Simulation summary

Compound	Case	Method	Remark	q_Bader(attacked B) [e]	Bader effective charge of the departing O atom [e]	Bader charge on the O atom of the molecule [e]	AIM charge on the hydrogen atom being transferred [e]
borophosphosilicate glass with three B and two P to 14 Si (modelled as Si28B6P4O75)	reaction B-O + H2O → B-OH + H-O of one molecule with one B-O bond, at one 1.35 Å bond picked as typical, with the attacked B bonded to 3 O, and the leaving O to 1 B and 1 Si at an angle of 142° to the bond, in the product	r2SCAN+rVV10	the glass is a bond-switching model	2.42	-1.46	-1.44	0.66